{"formula": "NiAl7", "sg": "I4/mmm", "xc": "PBEsol", "atomic volume [Å3/atom]": 15}
{"formula": "LiNi3Cu3Sn", "sg": "Amm2", "xc": "MACE-MPA-0 (machine-learned potential)", "atomic volume [Å3/atom]": 13}